DFT results

crystal, symmetry, functional, formation energy [eV per atom]
orthorhombic Au3V12Si, "Pmmm, No. 47", DFT (r2SCAN), -0.21
Ag2Au3Zn8, C2/m, DFT (r2SCAN), -0.08
tetragonal Mn2Ca3O6, "I4/mmm, No. 139", r²SCAN+U, -2.71
hexagonal TiZrCS, "P63mc, No. 186", DFT (r2SCAN), -1.46